Simulation summary

BaSi₂ (P6/mmm, #191), Li on the Si site, 1 out of 24 | PBEsol | substitution energy: -0.5 eV
In₅AsSb₄ (I4̄, #82), Te on the Sb site, 1 out of 12 | PBEsol (remark: doubtful) | substitution energy: -0.3 eV
Zn₂InAl₃O₈ (P1, #1), Ti on the Al site (site 3 of 3), 1 out of 6 | r2SCAN (remark: doubtful: it includes the strain energy of another functional's geometry) | substitution energy: 1.7 eV
rocksalt CdSe, Sr on the Cd site, 1 out of 16 | LDA (remark: doubtful: it includes the strain energy of another functional's geometry) | substitution energy: -3.1 eV
SrZn₅ (P6/mmm, #191), K on the Sr site, 1 out of 6 | r2SCAN | substitution energy: 1.6 eV
L10 NiPt, Nb on the Ni site, 1 out of 16 | vdW-DF2 (remark: doubtful: it includes the strain energy of another functional's geometry) | substitution energy: -2.0 eV
V₂AlC MAX phase, W on the vanadium site, 1 out of 16 | OFR2 (remark: doubtful: it includes the strain energy of another functional's geometry) | substitution energy: 0.9 eV
Cu3Zn (I4/mmm), Ag substituting for Cu (site 2 of 2), 1 in 24 | HSE06 | substitution energy: 0.3 eV
Cu11In9 (P2/m), Zn substituting for In (site 1 of 5), 1 in 18 | MACE-MPA-0 (machine-learned potential) | substitution energy: -0.3 eV
Sc2NO (R-3m), Lu substituting for Sc, 1 in 26 | PET-OMAD-S (machine-learned potential) | substitution energy: 1.2 eV
PtN₂ (Pa3̄, #205), Y on the Pt site, 1 out of 8 | PET-OMat-S (machine-learned potential) | substitution energy: -2.0 eV
Pt₂S₂SeTe (P2₁/m, #11), Cl on the S site (site 1 of 2), 1 out of 8 | rev-vdW-DF2 | substitution energy: 0.3 eV
Zr₂BiAs (P6₃/mmc, #194), Pb on the Bi site, 1 out of 8 | r2SCAN | substitution energy: 0.6 eV
Ba₂ZrTiO₆ (P4mm, #99), Nb on the Zr site, 1 out of 4 | PBEsol | substitution energy: 2.1 eV
ZnSnAsSb (Cc, #9), In on the Sn site, 1 out of 8 | optB86b-vdW (remark: doubtful: it includes the strain energy of another functional's geometry) | substitution energy: 0.1 eV
LaAg5 (P6/mmm), Mg substituting for Ag (6-fold site), 1 in 30 | PBEsol (remark: doubtful) | substitution energy: -0.1 eV
palmierite-type Ba₃Nb₂O₈, In on the Nb site, 1 out of 4 | mBEEF (remark: doubtful: it includes the strain energy of another functional's geometry) | substitution energy: 10.2 eV
Sc4N2Te3 (Pnma), Ca substituting for Sc (9-fold site), 1 in 16 | r2SCAN+SOC (remark: doubtful: it includes the strain energy of another functional's geometry) | substitution energy: 1.3 eV
Hf2Ge (I4/mcm), Mg substituting for Hf, 1 in 16 | HSE06 | substitution energy: 2.0 eV
GaAlO3 (Cm), Cl substituting for O (site 1 of 9), 1 in 27 | PBEsol+D3(BJ) (remark: doubtful: it includes the strain energy of another functional's geometry) | substitution energy: 7.3 eV
Ti3MnRh2 (P4/mmm), Mo substituting for Ti (14-fold site), 1 in 12 | MS-PBEl (remark: doubtful: it includes the strain energy of another functional's geometry) | substitution energy: 1.7 eV
AuNiSb (F-43m), Ag substituting for Au, 1 in 8 | PET-OMat-S (machine-learned potential) | substitution energy: 0.2 eV
Cu2In3Ga (P-4m2), Sn substituting for In (site 2 of 3), 1 in 12 | HSE06 | substitution energy: 0.0 eV
Li₂ZnGeS₄ (Pc, #7), Sn on the Ge site, 1 out of 4 | r2SCAN | substitution energy: 0.0 eV
GeSb2Te4 (R3m), Si substituting for Te (next to 6 Sb), 1 in 28 | rVV10 | substitution energy: 1.6 eV
AgCu₂I₄ (I4̄, #82), Te on the I site, 1 out of 20 | TM (remark: doubtful: it includes the strain energy of another functional's geometry) | substitution energy: 1.1 eV
Sr₃Ta₄O₁₂ (Im3̄, #204), Zr on the Sr site, 1 out of 6 | r2SCAN (remark: doubtful) | substitution energy: 4.5 eV
MgPbSSe (P6̄m2, #187), Te on the S site (next to 6 Mg), 1 out of 8 | r2SCAN+rVV10 | substitution energy: 1.2 eV
PdIn6 (P4/mmm), Sn substituting for In (site 1 of 3), 1 in 24 | PBEsol | substitution energy: 0.1 eV
Ga₄Al₄AsSb₇ (Cm, #8), Mg on the Al site (site 4 of 4), 1 out of 12 | optB88-vdW (remark: doubtful: it includes the strain energy of another functional's geometry) | substitution energy: 0.3 eV
BaAu₂Sn (P6₃/mmc, #194), In on the Sn site, 1 out of 8 | r2SCAN+SOC (remark: doubtful: it includes the strain energy of another functional's geometry) | substitution energy: -0.1 eV
MnGaGe (P4/nmm, #129), Sn on the Ga site, 1 out of 8 | r2SCAN+rVV10 (remark: doubtful: it includes the strain energy of another functional's geometry) | substitution energy: 0.6 eV